First-principles data

L12 Rh3Zr, point defect Na_Zr, 1 in 8 by DFT (PBEsol) (remark: doubtful) -> ΔE_sub 4.71 eV
CuPt-ordered GaP0.5As0.5 [R3m], (11-20) face, 7.8 Å film by SevenNet-0 (machine-learned potential) -> E_surf 0.61 J/m^2